Simulation summary

formula & case & functional & ΔE$_{ZPE}$ of adsorption into the pre-reaction state [eV] & ZPVE term in ΔE$_{r}$ (sep. reactants → sep. products) [eV] \\
\hline
NH$_{2}$/NH-terminated β-Si$_{3}$N$_{4}$(0001) (6.0 NH$_{2}$/nm², 6.0 NH/nm²) & etch step (*N)2(*NH)Si(CF3) + H2O(g) → (*N)2(*NH)Si(OH) + CHF3(g) (H2O replacing CF3), A$_{cell}$ = 1.50 nm² & r2SCAN+rVV10 & 0.1 & 0.13 \\